Computed values

Task: estimate the r²SCAN+rVV10 result for monoclinic Hf1 Pt2 Se6 (C2/m).
Answer: calculated direct band gap 1.005 eV